ZrZn3 (space group I4/mmm) was studied in GGA-PBE, where its density of states within about 0.2 eV of the Fermi level equals 0.361 states/eV per atom.

BiSbSeTe₂ (space group No. 12) (C2/m chemical order, 56% hetero-pairs) was studied in PBEsol+D3(BJ), where its formation energy equals -0.23 eV per atom.

AuPb₂Ga₂ (space group No. 41) was studied in GGA-PBE, where its volume equals 24.7 Å³ per atom.

Within CHGNet 0.3.0+D3(BJ) (machine-learned potential), HfSnO₄ (space group No. 65) (ε_biax = +0.8% in the (001) plane) is found to have a lowest optical phonon at the zone centre (negative if imaginary) of 96.98 cm⁻¹.

Within PET-OMat-S (machine-learned potential), CrNiPt2Cd2 (space group R3m) (remark: not the ground state) is found to have an elastic constant C11 of 125.9 GPa, an elastic constant C12 of 89.99 GPa, an elastic constant C13 of 85.08 GPa, an elastic constant C33 of 72.58 GPa and an elastic constant C44 of -8.30 GPa.

Ag₅AuIn₂ (space group No. 21) (-0.8% axial strain in the [010] direction) was studied in GGA-PBEsol, where its uniaxial stress, positive in tension equals -0.478 GPa.

Within GGA-PBE, ordered TiTa₀.₅Nb₀.₅N₂ (space group No. 10) (shear strain of +3.6% between the [001] and [010] directions) is found to have a mean distance to the nearest neighbour of 2.130 Å, a shortest distance from Ti to its first shell of neighbours of 2.103 Å and a longest distance from Ti to its first shell of neighbours of 2.169 Å.

Within GGA-PBEsol, V6AlSb (space group Pm-3) (on the lattice of Nb6AlSb) is found to have a density of states within about 0.2 eV of the Fermi level of 1.567 states/eV per atom.

A free-standing 2D crystal of CoTiO₂Br₂ (-2% in-plane uniaxial strain perpendicular to the shortest lattice vector) was studied in GGA-PBEsol (remark: doubtful), where its work function equals 5.70 eV.

Within GGA-PBEsol, ordered In₀.₂₅Ga₀.₂₅Al₀.₅N (space group No. 156) (+2% (112̄0) biaxial strain, out-of-plane dimension fixed) is found to have a hole mass (harmonic mean over directions) of 0.675 m_e, an energy relative to the unstrained cell of 11.77 meV/atom and a mean in-plane stress, positive in tension of 7.972 GPa.

Within rev-vdW-DF2, Cs₂CuAlCl₆ (space group No. 225) is found to have a calculated smallest direct gap of 0.387 eV.

Within GGA-PBE, Fe3CoB2 (space group Fmm2) (+0.8% uniaxial strain along [010]) is found to have a density of states within about 0.2 eV of the Fermi level of 0.746 states/eV per atom, a spin polarisation near the Fermi level of -17.96 %, a largest spin moment on one atom of 1.958 μB, an energy relative to the unstrained cell of 0.715 meV/atom and a uniaxial stress, positive in tension of 2.789 GPa.